DFT results

HSE06 gives holes in DyMgIn (P-62m) a Seebeck coefficient at 600 K (doping 1e+18 per cm³) of -21 μV/K, a Seebeck coefficient at 600 K (doping 1e+19 per cm³) of -21 μV/K, a Seebeck coefficient at 600 K (doping 1e+20 per cm³) of -21 μV/K and a Seebeck coefficient at 600 K (doping 1e+21 per cm³) of 25 μV/K.
r²SCAN gives SrMn2AsP (I4mm) a highest phonon frequency of 313 cm-1, a highest longitudinal phonon frequency at gamma of 313 cm-1, a mean phonon frequency of 169 cm-1, a Debye temperature of the mean phonon frequency of 325 K, a widest phonon gap of 20 cm-1 and a zero point energy of 31.5 meV/atom.
r²SCAN gives monoclinic IrO(PO4) (C2/c, No. 15) a mean phonon frequency (Ir) of 202 cm-1, a mean phonon frequency (P) of 607 cm-1 and a mean phonon frequency (O) of 513 cm-1.
In the lab, BaTa2O6 (orthorhombic) shows a band gap of 4.1 eV. r²SCAN predicts that BaTa2O6 (Pmma) has a theoretical band gap of 3.07 eV.
PBEsol predicts that tetragonal dimanganese arsenide (P4/nmm, No. 129) has a plasma energy (carriers by spin, each) of 1.1 eV, a states at Fermi level (carriers by spin, each) of 0.24 per eV per atom, an electron phonon coupling lambda (carriers by spin, each) of 0.36 and a transport electron phonon coupling (carriers by spin, each) of 0.36.
r²SCAN predicts that monoclinic Zr(PO4)F (C2/c, No. 15) has an electron Frohlich coupling of 4.75, an electron polaron binding of 395 meV and a mean longitudinal polar phonon of 77 meV.
r2SCAN+rVV10 gives AgAlSiTe4 (I-4) an isochoric specific heat at 298 K of 0.242 J/(g K).
r²SCAN gives monoclinic CuInW2O8 (C2/c, No. 15) a highest polar longitudinal frequency of 853 cm-1.
r2SCAN+rVV10 predicts that CuInTe2 (Pmn21) has a vibrational free energy (50 K) of 20 meV/atom, a vibrational free energy (100 K) of 12 meV/atom, a vibrational free energy (200 K) of -16 meV/atom, a vibrational free energy (298 K) of -57 meV/atom, a vibrational free energy (600 K) of -225 meV/atom and a vibrational free energy (1000 K) of -507 meV/atom.
r2SCAN+rVV10 and r2SCAN gives monoclinic Pb6LaO7Cl (C2/m, No. 12) a strongest infrared line of 239 cm-1, a strongest infrared line's intensity of 2106 km/mol, a total infrared intensity of 11740 km/mol and a highest polar longitudinal frequency of 564 cm-1.
r²SCAN predicts that Cu2ScAlO4 (P-3m1) has a strongest infrared line of 400 cm-1, a strongest infrared line's intensity of 3815 km/mol, a total infrared intensity of 5730 km/mol and a highest polar longitudinal frequency of 807 cm-1.
r²SCAN gives monoclinic hafnium fluoride (P21/c, No. 14) (300 K) a frequency below which heat is carried (50%) of 59 cm-1 and a frequency below which heat is carried (90%) of 159 cm-1.
r2SCAN+rVV10 gives CaAl2Si2-type BaCd2As2 (P-3m1, No. 164) a highest phonon frequency of 194 cm-1, a highest longitudinal phonon frequency at gamma of 194 cm-1, a mean phonon frequency of 113 cm-1, a Debye temperature of the mean phonon frequency of 218 K, a widest phonon gap of 14 cm-1 and a zero point energy of 21.1 meV/atom.
r²SCAN predicts that monoclinic titanium(IV) carbonate (P21/c, No. 14) has a mean on site force constant (Ti) of 373 N/m, a mean on site force constant (C) of 859 N/m and a mean on site force constant (O) of 409 N/m.
HSE06 + SOC predicts that hole carriers in rhombohedral SrTa2O3(PO4)2 (R-3m, No. 166) has a Seebeck coefficient at 300 K (doping 1e+18 per cm³) of 746 μV/K, a Seebeck coefficient at 300 K (doping 1e+19 per cm³) of 548 μV/K, a Seebeck coefficient at 300 K (doping 1e+20 per cm³) of 350 μV/K and a Seebeck coefficient at 300 K (doping 1e+21 per cm³) of 152 μV/K.
r²SCAN gives tetragonal BaScS2F (P4/mmm, No. 123) a vibrational free energy (50 K) of 36 meV/atom, a vibrational free energy (100 K) of 32 meV/atom, a vibrational free energy (200 K) of 15 meV/atom, a vibrational free energy (298 K) of -13 meV/atom, a vibrational free energy (600 K) of -140 meV/atom and a vibrational free energy (1000 K) of -368 meV/atom.